With r2SCAN, we obtain for W2InCsO8 (space group P-3m1) (under biaxial strain of -3% in the (10-10) plane, other dimensions fixed) (remark: without LO-TO splitting) a highest zone-center phonon frequency of 1038 cm⁻¹.
With r2SCAN, we obtain for TlLiNa2I4 (space group Cmmm) (-0.5% isotropic strain within the (010) plane) (remark: without LO-TO splitting) a highest zone-center phonon frequency of 194 cm⁻¹.